Simulation summary

BaSr3Cl4Br4 (space group I4mm) was studied in DFT-HSE06 (remark: doubtful: it includes the strain energy of another functional's geometry), where its ΔE_mix vs. P4/nmm SrClBr and P4/nmm BaClBr equals 4.750 meV per atom.